First-principles data

DFT (r2SCAN) gives Sc on Al's site in YAG (Y3Al5O12) (Ia-3d) (on the 16a site with 6 O neighbours at a mean 1.92 Å) a shortest Sc–O separation, defect charge 0 of 2.08 angstrom and a Sc off-site displacement, q = 0 of 0.00 angstrom.